DFT results

Th3ScAs4 in Pm-3m, cubic was studied in PBEsol (remark: doubtful), where its energy relative to the composition-weighted average of ThAs and ScAs in their Fm-3m forms equals 75.48 meV per atom.